DFT results

Q: What does r2SCAN+rVV10 give for the (100) perovskite LuGaO3 surface (Pnma, No. 62) (11.0 Å film)?
A: The conduction band minimum below the vacuum level is 3.44 eV.